Calculated properties

[r²SCAN+D3(BJ)-ATM] Fr2Na3Br2Cl3 (Cm) (remark: doubtful): hole effective mass m_h* harmonically averaged over directions = 3.995 m₀
[GGA-PBEsol] Mg5CdS2Se2Te2 (P1): hole effective mass m_h* harmonically averaged over directions = 0.689 m₀, VRH shear modulus G = 14.74 GPa, Hill Young's modulus E_H = 39.99 GPa, Poisson's ratio from the Hill-averaged bulk and shear moduli = 0.357, polycrystalline P-wave velocity = 4.285 km/s
[PBEsol+D3(BJ)-ATM] MgGa2Se4 (P-42m) (remark: doubtful): hole effective mass m_h* harmonically averaged over directions = 0.781 m₀
[GGA-PBEsol] CuAl2Se3I (Cm) (remark: doubtful): hole effective mass m_h* harmonically averaged over directions = 0.903 m₀
[vdW-DF3-opt2] InGa2P2As (I-4m2): hole effective mass m_h* harmonically averaged over directions = 0.093 m₀
[BLYP] K2PdO2 (Cmc21): hole effective mass m_h* harmonically averaged over directions = 2.631 m₀
[LDA (VWN)] Na2ZrF6 (P-31m) (remark: doubtful): hole effective mass m_h* harmonically averaged over directions = 7.759 m₀
[r²SCAN] CsLaSeTe (R3m): hole effective mass m_h* harmonically averaged over directions = 0.632 m₀
[r²SCAN] La2ZnPtO6 (R-3): hole effective mass m_h* harmonically averaged over directions = 1.929 m₀
[LDA+U] TlMgZnBO3Br2 (R3): hole effective mass m_h* harmonically averaged over directions = 2.079 m₀
[r²SCAN] PbZnCd2Se2Te2 (Cm): hole effective mass m_h* harmonically averaged over directions = 0.495 m₀, VRH shear modulus G = 12.81 GPa, Hill Young's modulus E_H = 34.38 GPa, ω_max(Γ) of the simulation cell = 204.0 1/cm, mixing enthalpy with respect to Cm PbCd3Se2Te2 and Cm PbZn3Se2Te2 = -7.718 meV/atom, Poisson's ratio from the Hill-averaged bulk and shear moduli = 0.342
[GGA-PBEsol] ordered Mg0.4Hg0.4Zn0.2S (Cm): hole effective mass m_h* harmonically averaged over directions = 0.381 m₀, VRH shear modulus G = 19.17 GPa, Hill Young's modulus E_H = 52.12 GPa, Poisson's ratio from the Hill-averaged bulk and shear moduli = 0.359, polycrystalline P-wave velocity = 4.218 km/s, v_t (polycrystal) = 1.976 km/s
[r²SCAN] RbCuAg2TeSe (Cm): hole effective mass m_h* harmonically averaged over directions = 0.555 m₀, ω_max(Γ) of the simulation cell = 294.4 1/cm, mixing enthalpy with respect to P3m1 RbCu3TeSe and P3m1 RbAg3TeSe = -5.685 meV/atom
[AM05] RbLiSe (P-6m2) (remark: doubtful): hole effective mass m_h* harmonically averaged over directions = 1.046 m₀
[rMGGAC] GaVO4 (F-43m) (remark: doubtful: the run may have ended in a false, metastable or unconverged electronic or spin state): hole effective mass m_h* harmonically averaged over directions = 2.948 m₀
[r²SCAN] Y2TeH4 (R-3m) (remark: doubtful): hole effective mass m_h* harmonically averaged over directions = 0.157 m₀
[mBJ] ordered Mg0.25Zn0.75Se0.75Te0.25 (P3m1): hole effective mass m_h* harmonically averaged over directions = 0.416 m₀
[GGA-PBEsol] Rb2TeSOF4 (Cm) (remark: doubtful): hole effective mass m_h* harmonically averaged over directions = 6.690 m₀
[r²SCAN] SrPb3O4 (Pm): hole effective mass m_h* harmonically averaged over directions = 0.974 m₀
[optPBE-vdW] Sr3Ga2O6 (I4/mmm): hole effective mass m_h* harmonically averaged over directions = 1.158 m₀
[r²SCAN] KNa2Au3P2 (R-3m): hole effective mass m_h* harmonically averaged over directions = 0.237 m₀
[rVV10] ordered BiClI1.5Br0.5 (P1) (remark: doubtful): hole effective mass m_h* harmonically averaged over directions = 0.876 m₀
[r²SCAN] CsLiPbF6 (P312) (remark: doubtful: two programs disagree under PBEsol): hole effective mass m_h* harmonically averaged over directions = 3.110 m₀
[rev-vdW-DF2] SnGe2N4 (Imma): hole effective mass m_h* harmonically averaged over directions = 0.750 m₀